DFT results

HSE06 on r2SCAN+rVV10 geometries run on TiO2 (anatase, 8 f.u.) with Ti partially replaced by 1 Al and 1 V, stress-free P2 structure, lowest-energy arrangement identified (remark: not checked against measurements) finished: calculated VBM–CBM gap = 3.1 eV
ωB97M-V//ωB97X-D3(BJ) run on reaction RuOF4(g) + e⁻ → O⁺(g) + RuF4⁻(g) + e⁻ (remark: not checked against measurements) finished: thermochemical threshold at 0 K = 12.42 eV
LAK on r2SCAN geometries run on InGaZnO4 in a low-density amorphous state at 4.75 g/cm³, Ga atom (bonded to 4 O; 3.44 Å from the defect) at interstitial H (charge -1; as a hydroxyl; nearest metals Zn at 2.5 Å, In at 2.6 Å, Zn at 2.6 Å, In at 3.0 Å and Zn at 3.0 Å) (remark: such values missed their lab check; a learned potential made the glass; it may ionize in a larger cell; metals trap two of the electrons, and in HSE06 such forms are almost never as stable as charge +1) finished: ⁷¹Ga quadrupolar coupling constant C_Q = 21.2 MHz
ωB97X-D3(BJ) run on the transition state of the gas-phase ligand exchange HfF4 + SiH2Cl2 → HfClF3 + SiH2ClF, singlet path finished: Hf-F distance (breaking bond) = 2.16 angstrom, Mayer bond order (MBO) of the Hf–F bond being broken = 0.38, Si-Cl distance (breaking bond) = 2.42 angstrom, Mayer bond order (MBO) of the Si–Cl bond being broken = 0.57, length of the developing hafnium–chlorine bond = 2.50 angstrom, Mayer's bond order for the nascent hafnium-chlorine bond = 0.63
scalar-relativistic ωB97M-V run on an isolated pair of neutral In and Hg atoms, lowest electronic state found, relative to the separate atoms (remark: not checked against measurements) finished: interaction energy ΔE_int at 2.6 Å = 0.091 eV, interaction energy ΔE_int at 2.8 Å = -0.118 eV
r2SCAN on HSE06 geometries run on 4H-SiC (space group P63mc, no. 186), substitutional O impurity at the C site next to a substitutional N impurity at the C site, 4H polytype, charge 0, spin 1/2, on the hexagonal site of C and the quasi-cubic site of C, about Cs symmetry, nucleus: N with 3 Si at 1.78 to 1.79 Å, part of the defect, 2.73 Å from the atom with the most spin (remark: this charge is never the stable one; in a test radical the isotropic part was over 25% off the all-electron value) finished: ¹⁴N isotropic hyperfine coupling constant = 36.5 MHz, dipolar hyperfine coupling T of ¹⁴N (A∥ = A_iso + 2T) = 2.84 MHz
HSE06 hybrid DFT run on wurtzite Al0.67Sc0.33N in which Ti replaces 2.08% of the cations and C replaces 2.08% of the anions, 0 GPa, Al31Sc16TiCN47 quasirandom supercell, single configuration (remark: the same calculation in r2SCAN+rVV10 missed its lab check) finished: thickness-extensional coupling factor squared, k_t² = 22.6 %
rev-vdW-DF2 run on *CHCHCHCHC + *O → *CCHCHCHC + *OH on Rh(111) finished: C–H distance in the transition state, breaking bond = 1.40 angstrom, hydrogen-oxygen distance in the activated complex (bond being formed) = 1.30 angstrom, transition-state imaginary-mode wavenumber with immobile slab atoms, sign dropped = 1669 cm⁻¹, net adsorbate charge at the transition state from Bader analysis = -1.14 e, ZPVE correction to the forward barrier height = -0.16 eV
B2GP-PLYP-D3(BJ)//ωB97X-D3(BJ) run on formation of the Si(SiCl3)⁺/Cl⁻ ion pair (cation rearranged) in electron collisions with free Si(SiCl3)Cl molecules (remark: not checked against measurements) finished: thermochemical threshold at 0 K = 8.00 eV
LC-ωPBE run on SiO2/Si(001) (model 3), Si dangling bond (backed by three Si, a model of the Pb1 centre) near the interface, 1.0 Å into the Si from interface 1, total charge 0, reaction: Si• + H2 → Si-H + H (remark: one path at one site in one model; the same calculation in HSE06 missed its lab check) finished: barrier for the forward reaction = 1.19 eV, energy of the transition state relative to the final state = 0.19 eV, reaction energy, ΔE = 1.00 eV
PBEsol ΔSCF on r2SCAN+rVV10 geometries run on (2×2)-O_fcc/Ir(111) at θ_O = 0.25, surface Ir atom (bonded to 9 Ir, and to C of the adsorbate; 1.1 Å below the adsorbate-free surface's top heavy atom) beside the adsorbed product of the step RuCp2 → C10H9Ru* + H* (RuCp2 dissociates at a C-H bond of a ring), at a coverage of 0.98/nm² (remark: its lab check passed, but had no case like this; the product may have lower forms) finished: Ir 4f7/2 binding energy (referenced to the Fermi level, calibrated to one measured line) = 60.47 eV, Ir 4f7/2 binding energy shift relative to the substrate peak = -0.34 eV
ωB97X-D3(BJ) run on gaseous Cu(CNMe)⁻, singlet, in loosely held pieces, anion of: (methyl isocyanide)copper finished: q_Hirshfeld(Cu) = -0.84 e